DFT results

With GGA-PBEsol, we obtain for a lone copper adatom at an A step on Cu(111) whose edge has silver in every second site (remark: the same calculation in r2SCAN+rVV10 missed its lab check on barriers; the added element's arrangement is assumed) a hopping barrier on the upper terrace of 0.065 eV, a hopping barrier along the step's foot of 0.305 eV, a barrier for descending the step by a hop, from its upper edge of 0.791 eV, a Ehrlich-Schwoebel barrier by a hop (descent saddle less terrace saddle) of 0.649 eV, a barrier for descending the step by exchange, from its upper edge of 0.341 eV and a Ehrlich-Schwoebel barrier by exchange (descent saddle less terrace saddle) of 0.200 eV.